Computed values

formula, space group, case, theory, result
AgBSe2, I-42d, -, r2SCAN+SOC, formation energy per atom -0.1 eV atom⁻¹
γ-AlTi, -, +3.6% shear strain between [001] and [110], PBEsol+DMFT, largest paramagnetic-state d-shell local moment at long times 0.300 Bohr magnetons; largest instantaneous d-shell magnetic moment 1.660 Bohr magnetons; mass enhancement m*/m 1.298
As2HfO8Sr, P-3m1, -, TM, mean atomic volume 15 Å³/atom
AlMo2W, Fm-3m, on the lattice of Ti2WAl, DFT (PBEsol), calculated energy band gap 0.0 eV